| crystal | space group | theory | ΔEf [eV atom⁻¹] |
|---|---|---|---|
| Rh2B3 | P63/mmc, no. 194 | HSE06 | -0.2 |